Simulation summary

## clean rutile SnO₂ (110) surface, ordered monolayer of the phosphonic acid C7H9O3P (R-PO(OH)2 → RPO3H* + H*, R = benzyl, H* on a surface anion), 2.33 molecules per nm², 1 per cell
rev-vdW-DF2 results
remark: this kind of calculation missed its lab check; sensitive to the slab's thickness; such tilts were far too large; protons moved, so the layer isn't quite the equation's product
off-normal tilt of the molecular chains: 61 deg

## clean Pt(111), ordered monolayer of the thiol C6H5F9S (R-SH → RS* + ½ H2, R = 1H,1H,2H,2H-perfluorohexyl), 2.5 molecules per nm², 1 per cell
rev-vdW-DF2 results
remark: this kind of calculation missed its lab check; such tilts were far too large
off-normal tilt of the molecular chains: 63 deg